Within DFT (r2SCAN), P on Ru's site in amorphous Ru70Ta30 (mean over sites) (remark: a learned potential made the glass) is found to have a Bader charge of P of -0.61 e, an atomic volume of P from Bader analysis of 13.6 Å³, a P magnetic moment of 0 μB and a nearest-neighbor distance of P of 2.34 Å.
Within r²SCAN on r²SCAN+rVV10 geometries, a surface P atom (bonded to 3 In, and to C of the adsorbate; 0.2 Å below the adsorbate-free surface's top heavy atom) beside intact adsorbed hexafluoroacetylacetone (enol) on clean InP(110) (surface concentration Γ = 0.68 nm⁻²) is found to have a ground-state QTAIM charge of P of -0.40 e and a Bader charge on core-ionised P, counting the hole's positive charge of -0.60 e.
Within r²SCAN on r²SCAN+rVV10 geometries, a P atom (bonded to 3 Cl, and to Al of the surface) of intact adsorbed PCl3 on bare, unpassivated (0001) surface of the α polymorph of Al₂O₃ (surface concentration Γ = 0.73 nm⁻²) (remark: at best metastable, as a reacted form is lower) is found to have a ground-state QTAIM charge of P of 1.62 e.
Within DFT (r2SCAN), an excess P atom in non-crystalline Ti₃₅Al₁₅N₅₀ (relaxed from the largest voids, site-averaged) (remark: a learned potential made the glass) is found to have a Bader effective charge of P at its stable site, positive for electron loss of -1.16 e, a V_Bader(P) at the energy minimum of 23.3 Å³, a magnetic moment of P at its equilibrium site of 0 μB and a relaxed NN distance around P of 2.06 Å.
Within DFT (r2SCAN), Au on the Ga site in zinc-blende GaP (q = -2) is found to have a P Bader charge (mean of 4 atoms, 2.4 Å from defect centre) of -0.62 e and a Ga Bader charge (mean of 12 atoms, 3.8 Å from defect centre) of 0.79 e.